Compound, System, Functional, Remark, "EB, positive when bound, relative to interstitial H 5.8 Å deep in amorphous InGaZn4O7, EF = E_VBM of amorphous InGaZn4O7 [eV]", "H dissociation energy to interstitial H 5.8 Å into a-InGaZn4O7, EF at mid-gap of a-InGaZn4O7 [eV]"
vacant Zn site with added H near the interface between amorphous HfO2 and the amorphous InGaZn4O7 beneath it, 2.2 Å into the amorphous InGaZn4O7 from interface 1, HSE, one site in one model; the defect moves or rebonds away from this site; includes a wider rearrangement of the stack; the passivant doesn't stay bonded at the defect; not checked against measurements, 0.51, 0.78